amorphous indium gallium zinc oxide with an atomic ratio of In:Ga:Zn = 1:1:2, Zn atom (bonded to 4 O; 3.94 Å from the defect) at interstitial H (charge -1; as a hydroxyl; nearest metals Ga at 2.5 Å, Zn at 2.8 Å, In at 2.9 Å, Ga at 3.0 Å and Zn at 3.3 Å)
functional: HSE06 on r²SCAN geometries
remark: such values missed their lab check; a learned potential made the glass; metals trap two of the electrons, and in HSE06 such forms are almost never as stable as charge +1; includes a lasting rearrangement of the glass
electric quadrupole interaction constant C_Q(⁶⁷Zn): -30.4 MHz

amorphous indium gallium zinc oxide with an atomic ratio of In:Ga:Zn = 1:1:4, Zn atom (bonded to 5 O; to 4 O without the defect; 3.49 Å from the defect) at an O vacancy holding two H (charge 0; as two H on metals; the missing O was bonded to 4 Zn; nearest metals Zn at 1.9 Å, Zn at 2.0 Å, Zn at 2.1 Å, Zn at 2.1 Å and Zn at 3.7 Å)
functional: r²SCAN
remark: such values missed their lab check; a learned potential made the glass; includes a lasting rearrangement of the glass
electric quadrupole interaction constant C_Q(⁶⁷Zn): 16.5 MHz
quadrupole asymmetry parameter η: 0.48

reduced-density amorphous InGaZnO4 (ρ = 5.53 g cm⁻³), Zn atom (bonded to 4 O; to 3 O without the defect; 2.27 Å from the defect) at interstitial H (charge -1; as a hydroxyl; nearest metals Zn at 2.3 Å, Zn at 2.4 Å, Ga at 3.0 Å, In at 3.0 Å and Zn at 3.0 Å)
functional: HSE06 on r²SCAN geometries
remark: such values missed their lab check; a learned potential made the glass; metals trap two of the electrons, and in HSE06 such forms are almost never as stable as charge +1; includes a lasting rearrangement of the glass
electric quadrupole interaction constant C_Q(⁶⁷Zn): -13.6 MHz

amorphous indium gallium zinc oxide with an atomic ratio of In:Ga:Zn = 2:1:1, Zn atom (bonded to 4 O at 1.90 to 2.08 Å), defect-free, quenched sample 7
functional: r²SCAN with semicore states
remark: such values missed their lab check; a learned potential made the glass
electric quadrupole interaction constant C_Q(⁶⁷Zn): -21.9 MHz

amorphous In-Zn oxide (In:Zn = 1:3), Zn atom (bonded to 4 O; 2.35 Å from the defect) at interstitial H (charge -1; as a hydroxyl; nearest metals Zn at 2.2 Å, Zn at 2.4 Å, Zn at 2.4 Å, Zn at 2.4 Å and Zn at 2.4 Å)
functional: HSE06 on r²SCAN geometries
remark: such values missed their lab check; a learned potential made the glass; it may ionize in a larger cell; metals trap two of the electrons, and in HSE06 such forms are almost never as stable as charge +1
electric quadrupole interaction constant C_Q(⁶⁷Zn): 27.8 MHz

amorphous indium gallium zinc oxide with an atomic ratio of In:Ga:Zn = 4:2:3, Zn atom (bonded to 4 O; 2.67 Å from the defect) at an O vacancy holding one H (charge +1; as H on metal; the missing O was bonded to 2 In and 1 Ga; nearest metals Ga at 1.7 Å, In at 2.2 Å, In at 2.3 Å, Zn at 2.7 Å and Zn at 3.5 Å)
functional: LAK on r²SCAN geometries
remark: such values missed their lab check; a learned potential made the glass
electric quadrupole interaction constant C_Q(⁶⁷Zn): 19.8 MHz

amorphous In-Zn oxide (In:Zn = 1:1), Zn atom (bonded to 4 O; 3.14 Å from the defect) at an O vacancy holding two H (charge 0; as two H on metals; the missing O was bonded to 2 In and 1 Zn; nearest metals Zn at 1.9 Å, In at 2.0 Å, In at 2.1 Å, In at 3.1 Å and In at 3.4 Å)
functional: LAK on r²SCAN geometries
remark: such values missed their lab check; a learned potential made the glass; includes a lasting rearrangement of the glass
electric quadrupole interaction constant C_Q(⁶⁷Zn): 29.6 MHz

amorphous In-Ga-Zn oxide (In:Ga:Zn = 5:1:6), Zn atom (bonded to 4 O; 2.77 Å from the defect) at interstitial H (charge +1; as a hydroxyl; nearest metals Zn at 2.6 Å, Ga at 2.7 Å, Zn at 2.8 Å, Zn at 2.8 Å and In at 2.9 Å)
functional: HSE06 on r²SCAN geometries
remark: such values missed their lab check; a learned potential made the glass
electric quadrupole interaction constant C_Q(⁶⁷Zn): 30.4 MHz

In-Zn-O in the amorphous phase (In:Zn at. ratio 1:5), Zn atom (bonded to 4 O at 1.91 to 2.03 Å), defect-free, quenched sample 2
functional: r²SCAN with semicore states
remark: such values missed their lab check; a learned potential made the glass; the sign means little, as η is near 1
electric quadrupole interaction constant C_Q(⁶⁷Zn): 18.2 MHz

amorphous indium gallium zinc oxide with an atomic ratio of In:Ga:Zn = 1:3:6, Zn atom (bonded to 5 O at 2.02 to 2.31 Å), defect-free, quenched sample 1
functional: r²SCAN with semicore states
remark: such values missed their lab check; a learned potential made the glass
electric quadrupole interaction constant C_Q(⁶⁷Zn): -16.9 MHz

Ga-Zn-O in the amorphous phase (Ga:Zn at. ratio 1:1), Zn atom (bonded to 4 O; 3.74 Å from the defect) at an O vacancy holding one H (charge +1; as H on metal; the missing O was bonded to 1 Ga and 3 Zn; nearest metals Zn at 1.7 Å, Zn at 1.8 Å, Zn at 2.6 Å, Ga at 3.2 Å and Ga at 3.2 Å)
functional: r²SCAN
remark: such values missed their lab check; a learned potential made the glass; includes a lasting rearrangement of the glass; the sign means little, as η is near 1
electric quadrupole interaction constant C_Q(⁶⁷Zn): -27.5 MHz
quadrupole asymmetry parameter η: 0.93

amorphous In-Ga-Zn oxide (In:Ga:Zn = 3:1:2), Zn atom (bonded to 4 O at 1.94 to 2.10 Å), defect-free, quenched sample 7
functional: r²SCAN
remark: such values missed their lab check; a learned potential made the glass
electric quadrupole interaction constant C_Q(⁶⁷Zn): 17.0 MHz
quadrupole asymmetry parameter η: 0.86